According to DFT (r2SCAN), Ni<sub>5</sub>Pt<sub>2</sub>GaSi<sub>2</sub> [P4/mbm] has a mean Bader basin volume (Ni) of 10.9 Å³, a mean Bader basin volume (Pt) of 18.4 Å³, a mean Bader basin volume (Ga) of 11.9 Å³ and a mean Bader basin volume (Si) of 8.9 Å³.
According to DFT (r2SCAN), Ba<sub>2</sub>AuIn<sub>2</sub> [C2/m] has a mean Bader basin volume (Ba) of 31.6 Å³, a mean Bader basin volume (Au) of 33.0 Å³ and a mean Bader basin volume (In) of 37.5 Å³.
According to DFT (r2SCAN), Zr2Cu2Zn15 [R-3m] has a mean Bader basin volume (Zr) of 16.5 Å³, a mean Bader basin volume (Cu) of 14.2 Å³ and a mean Bader basin volume (Zn) of 14.2 Å³.
According to DFT (r2SCAN), HfCrGe [P-62m] has a mean Bader basin volume (Hf) of 14.7 Å³, a mean Bader basin volume (Cr) of 13.7 Å³ and a mean Bader basin volume (Ge) of 20.8 Å³.